With r²SCAN on HSE06 geometries, we obtain for an Ir substitutional on Hf in m-hafnium oxide (charge +2, spin 3/2, about C1 symmetry, nucleus: O with 1 Ir at 1.93 Å and 2 Hf at 2.13 Å, 1.93 Å from the atom with the most spin) (remark: the ground state is unsure) a nuclear quadrupole coupling constant of ¹⁷O of -5.17 MHz and a net spin within the atom's Voronoi cell of 0.140 electrons.
Calculations on a defect pair of a C substitutional on Al and a C substitutional on O in α-alumina (charge 0, spin 1/2, about C1 symmetry, nucleus: O with 4 Al at 1.86 to 1.98 Å, 2.78 Å from the atom with the most spin) with r²SCAN on HSE06 geometries yield a nuclear quadrupole coupling constant of ¹⁷O of 2.18 MHz and a net spin within the atom's Voronoi cell of 0.038 electrons.